DFT results

| compound | symmetry | method | remark | result |
|---|---|---|---|---|
| AgF₄Rb(112) surface | I4/mcm, No. 140 | r2SCAN+rVV10 | perhaps lowered by a distortion | surface energy σ 0.30 J m⁻² |
| Ba3Nd2Ag2O5Te2 | Cmc21 | r2SCAN | without LO-TO splitting | highest optical phonon frequency at Γ 622 cm^-1 |
| CsNi₂₅Sn₅Te₁₀ | P4/mmm, No. 123 | r2SCAN+rVV10 | - | density 8.07 g/cm^3; formation energy ΔEcp relative to the most competing phases 11 meV per atom; cohesive energy 4.29 eV/atom; DOS at EF 0.50 per eV per atom |
| O₃Sr | Aea2, No. 41 | r2SCAN | - | density 3.95 g/cm^3; formation energy ΔEcp relative to the most competing phases 71 meV per atom; cohesive energy 4.09 eV/atom |